Computed values

Compound; Space group; Method; Mean bond length between the K site and its 12 nearest neighbours [Å]
K2GeBr3Cl2I; Cm; DFT (PBEsol); 3.675